Within transition-state theory on optB88-vdW//r2SCAN+rVV10, MoCl5 adsorbed on a full inhibitor layer of trimethoxy(propyl)silane (bound by Si(nPr)(OMe)3 + H* → SiC5H13O2* + CH4O; 1.8 per nm²), less one molecule per cell, on TiN(111) + 1 ML O (next-layer N sites) + 1/3 ML H (on O) (1.62 nm² surface unit cell) (remark: not checked against measurements; each molecule is taken to wait as the bound ion; the adsorbed precursor is ionized, so this holds only at about one per cell; with estimated vibrations) is found to have an Arrhenius E_des for intact molecular desorption at 400 °C of 2.09 eV, a decadic logarithm of the molecular desorption rate constant in s⁻¹ at 250 °C of -3.4, a decadic logarithm of the molecular desorption rate constant in s⁻¹ at 400 °C of 1.2 and a decadic logarithm of the molecular desorption rate constant in s⁻¹ at 550 °C of 4.0.
Co replacing Si (CoSi) in nickel monosilicide (NiSi) (space group Pnma) was studied in RPBE (remark: not checked against measurements), where its defect formation energy relative to the lowest-energy Co site at the Ni-rich limit where a native defect becomes spontaneous equals 0.68 eV, its defect formation energy relative to the lowest-energy Co site at the Si-rich limit where a native defect becomes spontaneous equals 4.43 eV and its formation energy above that of the most favorable Co site, for chemical potentials at the middle of their allowed range equals 2.56 eV.
Within RPBE//rev-vdW-DF2, AlFI₂ adsorbed on the Al/Ir-terminated IrAl(110) surface (remark: the same calculation in rev-vdW-DF2 missed its lab check; some starts fell apart, so it may be short-lived) is found to have a binding energy to the surface (negative if bound) of -2.01 eV and an energy of formation from Al(s), HF(g), HI(g) and H₂(g) of -4.97 eV.
Within transition-state theory on ωB97M-V//r2SCAN+rVV10, tricarbonyl(2,3-dimethylbutadiene)ruthenium adsorbed on H-terminated Si(100)-(2×1), one H per surface dimer atom (10 Pa gas pressure, 1.18 nm² cell) (remark: not checked against measurements) is found to have a common logarithm of the fraction of sites occupied by the intact molecule at equilibrium at 250 °C, disregarding reactions of -8.2.
the reaction CH3CH* → CH3* + CH* on Rh(211) was studied in harmonic transition-state theory on optB88-vdW//rev-vdW-DF2 (remark: the same calculation in rev-vdW-DF2 missed its lab check on barriers), where its 200 °C forward rate constant, log10(k/s⁻¹) equals 2.4, its 300 °C forward rate constant, log10(k/s⁻¹) equals 4.2, its 400 °C forward rate constant, log10(k/s⁻¹) equals 5.5 and its log10 of the backward rate constant in site⁻¹ s⁻¹ at 300 °C and unit coverages equals 1.5.
An O atom (bonded to 2 In and 2 Zn at 1.94 to 2.27 Å) in a-InGaZnO₄ (cooling rate 3 K/ps) (defect-free, melt-quenched sample 5) was studied in HSE06 on r2SCAN geometries (remark: such values missed their lab check; a learned potential made the glass), where its ¹⁷O quadrupole coupling C_Q (eQV_zz/h) equals 2.58 MHz.
the gas-phase dissociative ionization e⁻ + Hf(NH2)(NMe2)3 → Hf(NH2)(NMe2)2⁺ + NMe2 + 2 e⁻ was studied in PBE0-D3(BJ)//ωB97X-D3(BJ) (remark: not checked against measurements), where its 0 K thermochemical threshold energy equals 9.32 eV.
the gas-phase reaction AsMe2(NMe2) → AsMe2 + NMe2 was studied in a collision-limit estimate on PBE0-D3(BJ) (remark: not checked against measurements), where its log₁₀ of the upper-bound high-pressure-limit rate coefficient in s⁻¹ at 200 °C equals -5.5, its log₁₀ of the upper-bound high-pressure-limit rate coefficient in s⁻¹ at 300 °C equals -1.2 and its log₁₀ of the upper-bound high-pressure-limit rate coefficient in s⁻¹ at 400 °C equals 1.8.
Within DLPNO-CCSD(T)/CBS//B3LYP-D4 plus ωB97M-V/SMD solvation, neutral Si–O bond hydrolysis in Si(OH)₃–OSiH₃ (SiO₂ cluster model) in water (microsolvated by 2 additional waters, in pure water, associative channel, not the lowest located) (remark: this method missed its lab check) is found to have a Gibbs free energy barrier at 25 °C (largest rise from the reactants or any preceding minimum) of 109.0 kJ mol⁻¹.
the gas-phase dissociative ionization e⁻ + Si(CH2tBu)F3 → Si(CH2tBu)F2 + F⁺ + 2 e⁻ was studied in r2SCAN-D4//ωB97X-D3(BJ) (remark: not checked against measurements), where its 0 K thermochemical threshold energy equals 24.39 eV.
the fragmentation of adsorbed CH₂C(C)CH₂ into CH₂CC and CH₂ adspecies on Al-terminated Al₃Ta(110) was studied in optB88-vdW//rev-vdW-DF2 (remark: not checked against measurements), where its energy of reaction with all species adsorbed separately equals 0.56 eV.
Within rev-vdW-DF2//r2SCAN+rVV10, the etch step (*O)2SiF2 + CH3F(g) → (*O)SiF3 + *OCH3 (CH3F breaking the Si-O back bond) on α-quartz SiO2(0001) with 9.7 F per nm² (1.44 nm² cell) (remark: r2SCAN+rVV10 missed its lab check on barriers) is found to have an E_a (from the adsorbed state) of 2.64 eV, a transition-state energy relative to the separated reactants of 2.46 eV, a back-reaction barrier of 1.95 eV and an overall activation energy (maximum energy increase from any state to any subsequent state) of 2.64 eV.
Within RPBE ΔSCF on r2SCAN+rVV10 geometries, a surface Al atom (bonded to 6 Ru and 4 Al, and to Cl of the adsorbate; 0.1 Å below the adsorbate-free surface's top heavy atom; one of 3 alike) beside reacted Si2Cl6 (split into Cl3Si2 (on Ru) and 3 × Cl (on Al and Ru)) on bare RuAl(110) surface (adsorbate coverage of 1.00 per nm²) (remark: its lab check passed, but had no case like this; its calibration, in a metal, may not carry over; other products may be lower) is found to have an E_B(Al 2p3/2) (E_F = 0, calibrated to one experimental line) of 72.31 eV.
an isolated pair of neutral Ca and La atoms (lowest electronic state found, positive if the La end is positive) was studied in scalar-relativistic r2SCAN, where its μ at 1.2 Å separation equals 0.24 D, its μ at 1.3 Å separation equals 0.85 D, its μ at 1.4 Å separation equals 1.03 D, its μ at 1.5 Å separation equals 0.74 D, its μ at 1.6 Å separation equals 0.38 D and its μ at 1.8 Å separation equals -0.22 D.
An N atom (in C6H18HfN3; bonded to 2 C and Hf; accepting an H bond from O; one of 3 alike) of the adsorbed product of the step O-H* + Hf(NMe2)4 → O-Hf(NMe2)3* + HNMe2 on GaAs(110) with one OH on each surface Ga atom and one H on each surface As atom (adsorbate coverage of 0.74 per nm²) was studied in HSE06 ΔSCF on r2SCAN+rVV10 geometries (remark: not checked against measurements; the surface is metastable, as it has a lower form; the product may have lower forms), where its N 1s binding energy shift relative to N bonded to 2 C and one Hf in gas-phase TDMAH equals -0.57 eV.
Within ωB97M(2)//PBE0-D3(BJ), the gas-phase reaction SiH3(NsBu2) + HF → SiH2F(NsBu2) + H2 is found to have a 298 K reaction enthalpy of -145.1 kJ mol⁻¹.
Within r2SCAN ΔSCF on r2SCAN+rVV10 geometries, a Ti atom (bonded to 4 Cl, and to 2 O of the surface) of intact adsorbed TiCl4 on amorphous Al₂O₃ bearing 7.2 OH groups per square nanometer (adsorbate coverage of 0.90 per nm²) (remark: its lab check passed, but had no case like this; one small patch, and a learned potential made the glass; the surface is metastable, as it has a lower form; its calibration, in a metal, may not carry over; less sure, as electrons probably drifted into a level that the hole pulls down; less sure for a transition metal in a compound) is found to have a Ti 2p3/2 core ionization energy (relative to the vacuum level of the surface with no adsorbate, calibrated using one experimental peak) of 463.24 eV.
Bi₈Ni₈SI (space group P4) (structure optimized with r2SCAN) was studied in DFT-HSE06, where its average Fermi velocity equals 4.73 ×10⁵ m/s.
bulk self-diffusion of iridium was studied in rev-vdW-DF2 (remark: the same calculation in r2SCAN missed its lab check), where its vacancy formation energy of Ir equals 1.79 eV and its Ir self-interstitial atom formation energy equals 9.09 eV.
Within ωB97M-V/SMD//B3LYP-D4 with no outer waters, aqueous [Hf(NO3)(OH)(H2O)5]²⁺ (dodecahedral, singlet, ligand bound by 2 O; ligand, in any protonation state: nitrate) is found to have an intrinsic atomic orbital (IAO) charge of the Hf atom of 1.80 e, a NO₃ ligand charge (IAO) of -0.55 e, an OH ligand charge (IAO) of -0.40 e, a mean net charge per inner-sphere water molecule in the intrinsic atomic orbital basis of 0.23 e and a charge of the most positive hydrogen atom in the intrinsic atomic orbital basis of 0.457 e.
Within RPBE//rev-vdW-DF2, the CH/ZrSi₂(021) adlayer (Si-terminated substrate, axes c < a < b) (0.92 nm² surface supercell) (remark: not checked against measurements; the surface itself rearranges) is found to have a mean formation energy per adsorbate at 8.7 per nm², against CH₄(g) and H₂(g) of 1.83 eV and a mean formation energy per adsorbate at 10.9 per nm², against CH₄(g) and H₂(g) of 2.01 eV.
Tetraisopropoxohafnium adsorbed on amorphous Si₃N₄ with surface densities of 4.3 NH₂ and 4.3 NH per nm² (2.33 nm² surface unit cell) was studied in r2SCAN+rVV10 (remark: one patch of a glass that a learned potential made; the slab has a lower form), where its shortest O–Si distance between the molecule and the surface (O in the molecule, Si in the surface) equals 1.83 Å, its shortest Hf–N distance between the molecule and the surface (Hf in the molecule, N in the surface) equals 2.28 Å, its shortest O–H distance between the molecule and the surface (O in the molecule, H in the surface) equals 2.21 Å, its maximum relative elongation of the molecule's Hf–O bonds on adsorption equals 18 % and its net molecular charge in the adsorbed state (Bader partitioning) equals -0.16 e.
the reaction N2H4* → 2 NH2* on Ru(0001) precovered with 1.9 (EtCp) per nm² (1.59 nm² surface supercell) was studied in rev-vdW-DF2, where its breaking N–N bond length in the transition state equals 1.81 Å, its absolute value of the transition-state imaginary frequency, frozen slab equals 455 cm^-1, its transition-state net Bader charge of the adsorbate equals -0.10 e and its ΔZPE‡ (forward) equals -0.09 eV.
Within DFT-PBEsol, off-center S on Sc's site in Al3Sc (space group Pm-3m) (remark: not checked against measurements) is found to have a defect formation energy relative to the lowest-energy S site at the Al-rich limit where a native defect becomes spontaneous of 0.00 eV, a defect formation energy relative to the lowest-energy S site at the Sc-rich limit where a native defect becomes spontaneous of 2.86 eV and a formation energy above that of the most favorable S site, for chemical potentials at the middle of their allowed range of 1.17 eV.